Task: estimate the DFT (r2SCAN) result for CuAs₃ (I4̄2d).
Answer: ΔE_f 0.04 eV per atom

Task: estimate the hybrid DFT (HSE06) result for Cu2MgIn2S5 (C2).
Answer: ΔE_f -0.81 eV per atom

Task: estimate the DFT (r2SCAN) result for SrNi₂Sb₂ (I4/mmm).
Answer: ΔE_f -0.56 eV per atom

Task: estimate the DFT (r2SCAN) result for hexagonal rhodium monoboride.
Answer: ΔE_f -0.43 eV per atom

Q: What does r²SCAN+rVV10 give for Nb₂PdS₆ (C2/m)?
A: The ΔE_f is -0.97 eV per atom.

Task: estimate the r²SCAN+rVV10 result for RbLi₂P (Pmmn).
Answer: ΔE_f -0.65 eV per atom

Task: estimate the DFT (r2SCAN) result for ScHfN₂ (P4/mmm).
Answer: ΔE_f -2.11 eV per atom

Task: estimate the DFT (r2SCAN) result for Sc₂Si₃ (Fdd2).
Answer: ΔE_f -0.60 eV per atom